Calculated properties

tetragonal InAl2N2As [I-4m2] by DFT-PBE → DOS near EF (about ±0.4 eV) 0.144 states/eV per atom
CaSi (calcium monosilicide), film with its surfaces parallel to the (001) planes, about 10 Å thick by DFT-PBEsol (remark: doubtful) → DOS near EF (about ±0.2 eV) 0.253 states/eV per atom
monoclinic YGaO3 [C2/m], (0 0 1) surface, 6.0 Å film by DFT-PBE (remark: doubtful: it includes the strain energy of another functional's geometry) → surface energy 1.23 J m-2
Ni2In3 [P-3m1], (0001) surface, 21.5 Å film by r2SCAN+SOC → DOS near EF (about ±0.2 eV) 0.328 states/eV per atom
trigonal ordered ZrS1.5Se0.5 [P3m1], As-for-S substitution (As_S) (site 1 of 3), 8.33% As by PBE+D3(BJ) → lattice parameter a 3.667 angstrom, length of lattice vector c 11.67 angstrom, average bond length at the dopant site (3 nearest neighbors) 2.661 angstrom, per-atom volume change ΔV/V0 -0.599 %
ordered Ba0.5Sr0.5Mg, film with its surfaces parallel to the (010) planes, about 8 Å thick (on the ordered crystal's own axes), with La for the outermost Ba by DFT-PBE → average nearest-neighbor distance ⟨dNN⟩ 3.346 angstrom, out-of-plane distance between the outermost atoms 6.224 angstrom, substituent–host NN distance in the slab 3.228 angstrom
zinc-blende scandium nitride, (1 1 0) surface, 6.8 Å film by DFT-PBEsol → surface energy 1.67 J m-2
triclinic Ti2AlN3 [P-1], neutral N vacancy (V_N) (site 3 of 4), 36-atom cell, from the pure elements by DFT-r2SCAN → E_form 3.32 eV
trigonal ordered W0.75Mo0.25Se1.5Te0.5 [P3m1], Sb-for-Te substitution (Sb_Te) (site 2 of 2), 1 in 8 by r2SCAN+rVV10 (remark: doubtful: it includes the strain energy of another functional's geometry) → substitution energy 1.21 eV
Cs2PdC2 [P-3m1], (11-20) surface, 8.6 Å film by DFT-PBE → surface energy 0.27 J m-2
antifluorite lithium telluride, As-for-Te substitution (As_Te), 25% As by DFT-PBEsol (remark: doubtful: the moment doesn't fit the electron count, so bands are partly filled on this k-mesh) → total magnetic moment per cell 0.531 Bohr magnetons, maximum spin magnetic moment on a single atom 0.135 Bohr magnetons
tetragonal WGeSi [I4mm] by DFT-PBEsol → enthalpy of formation -0.22 eV/atom